First-principles data

Formula	Symmetry	Method	Remark	Formation energy referenced to the I-4m2 phases of CsIn3 and RbIn3 [meV per atom]
CsRb2In9 intermetallic	I-4m2, #119	LDA	doubtful: it includes the strain energy of another functional's geometry	4.250